DFT results

With DFT-r2SCAN, we obtain for O vacancy with added H near the amorphous Al$_{2}$O$_{3}$/amorphous SiO$_{2}$ interface (z = 1.2 Å into amorphous Al$_{2}$O$_{3}$, with z = 0 at interface 1) (remark: one site in one model; shallow levels aren't counted; the passivant doesn't stay bonded at the defect; includes a wider rearrangement of the stack) a stable charge with the Fermi level at the VBM of amorphous Al2O3 of 3 e and a stable charge with the Fermi level at the CBM of amorphous Al2O3 of -1 e.